Simulation summary

Compound, System, Theory, Remark, Result
gaseous ZrF4(PH3), name: tetrafluoro(phosphine)zirconium, binary-encounter-Bethe (BEB) theory on G0W0 levels//ωB97X-D3(BJ), not checked against measurements, maximum total electron-impact ionization cross section 12.8 Å²; E(σ_max) for electron-impact ionization 98 eV
gaseous Si(nPr)Cl, name: chloro(propyl)silicon, binary-encounter-Bethe (BEB) theory on Hartree-Fock orbitals with an ωB97M-V threshold, this method missed its lab check, maximum total electron-impact ionization cross section 14.6 Å²
gaseous ScH(NEtMe)2, name: bis(ethylmethylamido)hydridoscandium, binary-encounter-Bethe (BEB) theory on G0W0 levels//ωB97X-D3(BJ), not checked against measurements, maximum total electron-impact ionization cross section 28.1 Å²; E(σ_max) for electron-impact ionization 72 eV
gaseous AlMe2(NiPr2), name: (diisopropylamido)dimethylaluminium, binary-encounter-Bethe (BEB) theory on G0W0 levels//ωB97X-D3(BJ), this method missed its lab check, maximum total electron-impact ionization cross section 30.2 Å²
gaseous As(O)H2, name: dihydridooxoarsenic, binary-encounter-Bethe (BEB) theory on G0W0 levels//ωB97X-D3(BJ), this method missed its lab check, maximum total electron-impact ionization cross section 6.17 Å²
gaseous MgMe(OH), name: hydroxo(methyl)magnesium, binary-encounter-Bethe (BEB) theory on G0W0 levels//ωB97X-D3(BJ), this method missed its lab check, maximum total electron-impact ionization cross section 8.43 Å²
gaseous SnH2(NH2), name: amidodihydridotin, binary-encounter-Bethe (BEB) theory on Hartree-Fock orbitals with an ωB97M-V threshold, this method missed its lab check, maximum total electron-impact ionization cross section 7.61 Å²
gaseous Mg(OH)(dmap), name: (1-dimethylamino-2-propoxo)(hydroxo)magnesium, binary-encounter-Bethe (BEB) theory on G0W0 levels//ωB97X-D3(BJ), this method missed its lab check, maximum total electron-impact ionization cross section 23.0 Å²
gaseous AlH3(thf), name: trihydrido(tetrahydrofuran)aluminium, binary-encounter-Bethe (BEB) theory on G0W0 levels//ωB97X-D3(BJ), this method missed its lab check, maximum total electron-impact ionization cross section 16.4 Å²
gaseous CoH(iPr-amd), "name: (N,N'-diisopropylacetamidinato)hydridocobalt", binary-encounter-Bethe (BEB) theory on Hartree-Fock orbitals with an ωB97M-V threshold, not checked against measurements; its ionization threshold is unsure, maximum total electron-impact ionization cross section 26.6 Å²; E(σ_max) for electron-impact ionization 81 eV
gaseous Si(OH)3, name: trihydroxosilicon, binary-encounter-Bethe (BEB) theory on G0W0 levels//ωB97X-D3(BJ), this method missed its lab check, maximum total electron-impact ionization cross section 8.85 Å²
gaseous GeH2FCl, name: chlorofluorogermane, binary-encounter-Bethe (BEB) theory on G0W0 levels//ωB97X-D3(BJ), this method missed its lab check, maximum total electron-impact ionization cross section 8.04 Å²